First-principles data

* film of hexagonal NbB2(0001) on orthorhombic CaSO4(001): r2SCAN+rVV10 shortest interatomic distance across the interface 2.18 Å, interface dipole Δ 1.21 eV